Simulation summary

We ran transition-state theory on optB88-vdW//r²SCAN+rVV10 (no better than guessing on published processes) on the initial uptake of Co(CO)3(NO) with no inhibitor on bare TiN(100) versus amorphous Si3N4 with 4.3 NH2 and 4.3 NH per nm² (precursor at 10 Pa) (remark: r2SCAN+rVV10 missed its lab check on sticking probabilities; first steps on ideal surfaces, not a film's selectivity; one patch of a glass that a learned potential made; the reference surface relaxed to a lower form; the slab has a lower form; this approach missed its lab check on selectivity; uptake on TiN(100) may be too high) and found that its log10(rate on TiN(100) / rate on Si3N4) at 150 °C is 9.7, its log10(rate on TiN(100) / rate on Si3N4) at 250 °C is 8.6 and its log10(rate on TiN(100) / rate on Si3N4) at 350 °C is 7.9.